Formula; Case; Theory; Remark; ¹⁷O quadrupolar coupling constant C_Q [MHz]
a-InGaZnO4 (low density, 5.24 g/cc); "O atom (bonded to 1 In and 2 Ga; 2.90 Å from the defect) at an O vacancy holding two H (charge 0; as two H on metals; the missing O was bonded to 2 Ga and 2 Zn; nearest metals Ga at 1.8 Å, Zn at 2.1 Å, Ga at 2.7 Å, Zn at 2.7 Å and Zn at 3.6 Å)"; LAK on r2SCAN geometries; "such values missed their lab check; a learned potential made the glass; includes a lasting rearrangement of the glass"; 4.15